gaseous SbH2(SMe)⁺ (doublet, cation of: dihydrido(methanethiolato)antimony) was studied in ωB97X-D3(BJ), where its charge on the Sb atom from Hirshfeld population analysis (HPA) equals 0.50 e, its stockholder (Hirshfeld) charge on each H atom attached solely to the central Sb equals 0.01 e, its Hirshfeld charge on the methanethiolato ligand equals 0.48 e, its Sb Hirshfeld spin population equals 0.16, its spin population (Hirshfeld) of each terminal hydrogen attached to the central antimony equals 0.03 and its Hirshfeld spin population on the methanethiolato ligand equals 0.77.
Within ωB97X-D3(BJ), gaseous Sb(OMe)3⁺ (doublet, cation of: trimethoxoantimony) is found to have a charge on the Sb atom from Hirshfeld population analysis (HPA) of 0.81 e, a minimum Hirshfeld charge of any OMe ligand of -0.07 e, a highest Hirshfeld charge on a methoxy ligand of 0.32 e, a Sb Hirshfeld spin population of 0.01, a min Hirshfeld ρ_spin(OMe) over individual ligands of 0.00 and a maximum Hirshfeld spin population on a single methoxide ligand of 0.96.
Within ωB97X-D3(BJ), gaseous SbI3 (name: antimony triiodide) is found to have a charge on the Sb atom from Hirshfeld population analysis (HPA) of 0.30 e and a Hirshfeld partial charge on each iodine atom of -0.10 e.
Within ωB97X-D3(BJ), gaseous Sb(OEt)3 (name: triethoxoantimony) is found to have a charge on the Sb atom from Hirshfeld population analysis (HPA) of 0.60 e, a least positive Hirshfeld charge on one ethoxo ligand of -0.20 e and a most positive Hirshfeld charge on one ethoxo ligand of -0.19 e.
gaseous SbH2Cl⁺ (doublet, rearranged, cation of: chlorodihydridoantimony) was studied in ωB97X-D3(BJ), where its charge on the Sb atom from Hirshfeld population analysis (HPA) equals 0.61 e, its algebraically smallest Hirshfeld charge of an individual hydrogen atom equals -0.01 e, its most positive Hirshfeld charge on a single H atom equals 0.20 e, its charge on the Cl atom from Hirshfeld population analysis (HPA) equals 0.20 e, its Sb Hirshfeld spin population equals 0.94 and its lowest spin population on an individual hydrogen atom from Hirshfeld analysis equals 0.00.
gaseous Sb(OEt)2 (name: diethoxoantimony) was studied in ωB97X-D3(BJ), where its charge on the Sb atom from Hirshfeld population analysis (HPA) equals 0.40 e, its Hirshfeld charge on each ethoxo ligand equals -0.20 e, its Sb Hirshfeld spin population equals 0.83 and its Hirshfeld spin population on each ethoxo ligand equals 0.08.
gaseous SbH2(SH) (name: dihydrido(sulfanyl)antimony) was studied in ωB97X-D3(BJ), where its charge on the Sb atom from Hirshfeld population analysis (HPA) equals 0.23 e, its stockholder (Hirshfeld) charge on each H atom attached solely to the central Sb equals -0.05 e and its Hirshfeld (stockholder) charge of the sulphanyl (SH) ligand equals -0.12 e.
Within ωB97X-D3(BJ), gaseous Sb(CF3)Cl2 (name: dichloro(trifluoromethyl)antimony) is found to have a charge on the Sb atom from Hirshfeld population analysis (HPA) of 0.46 e, a net charge on the trifluoromethyl ligand from Hirshfeld population analysis of -0.15 e and a Hirshfeld partial charge on each chlorine atom of -0.15 e.
Within ωB97X-D3(BJ), gaseous SbCl2(NHMe)⁺ (doublet, cation of: dichloro(methylamido)antimony) (remark: the ion is at best metastable) is found to have a charge on the Sb atom from Hirshfeld population analysis (HPA) of 0.68 e, a Hirshfeld partial charge on each chlorine atom of -0.06 e, a Hirshfeld charge on the methylamido ligand of 0.44 e, a Sb Hirshfeld spin population of 0.01, a Hirshfeld Nα − Nβ for each Cl atom of 0.01 and a Hirshfeld spin population on the methylamido ligand of 0.96.
gaseous Sb(OMe)3 (name: trimethoxoantimony) was studied in ωB97X-D3(BJ), where its charge on the Sb atom from Hirshfeld population analysis (HPA) equals 0.61 e, its minimum Hirshfeld charge of any OMe ligand equals -0.21 e and its highest Hirshfeld charge on a methoxy ligand equals -0.20 e.
Within ωB97X-D3(BJ), gaseous SbHBr⁻ (singlet, anion of: bromohydridoantimony) is found to have a charge on the Sb atom from Hirshfeld population analysis (HPA) of -0.48 e, a charge on the H atom from Hirshfeld population analysis (HPA) of -0.12 e and a charge on the Br atom from Hirshfeld population analysis (HPA) of -0.40 e.
gaseous Sb(SiH3)2 (name: bis(silyl)antimony) was studied in ωB97X-D3(BJ), where its charge on the Sb atom from Hirshfeld population analysis (HPA) equals 0.04 e, its Hirshfeld charge on each silyl ligand equals -0.02 e, its Sb Hirshfeld spin population equals 0.85 and its Hirshfeld spin population on each silyl ligand equals 0.08.
gaseous Sb(iPr)Cl2⁻ (doublet, anion of: dichloro(isopropyl)antimony) was studied in ωB97X-D3(BJ), where its charge on the Sb atom from Hirshfeld population analysis (HPA) equals 0.16 e, its Hirshfeld charge on the isopropyl group equals -0.25 e, its algebraically smallest Hirshfeld charge of an individual chlorine atom equals -0.47 e, its most positive Hirshfeld charge on a single Cl atom equals -0.44 e, its Sb Hirshfeld spin population equals 0.83 and its Hirshfeld spin population on the isopropyl ligand equals 0.07.
gaseous SbOF⁺ (doublet, cation of: fluorooxoantimony) was studied in ωB97X-D3(BJ), where its charge on the Sb atom from Hirshfeld population analysis (HPA) equals 1.19 e, its charge on the O atom from Hirshfeld population analysis (HPA) equals -0.05 e, its charge on the F atom from Hirshfeld population analysis (HPA) equals -0.14 e, its Sb Hirshfeld spin population equals 0.01, its O Hirshfeld spin population equals 0.96 and its F Hirshfeld spin population equals 0.03.
Within ωB97X-D3(BJ), gaseous Sb(SH)⁺ (doublet, cation of: (sulfanyl)antimony) is found to have a charge on the Sb atom from Hirshfeld population analysis (HPA) of 0.77 e, a Hirshfeld (stockholder) charge of the sulphanyl (SH) ligand of 0.23 e, a Sb Hirshfeld spin population of 0.94 and a Hirshfeld spin population on the sulfanyl ligand of 0.06.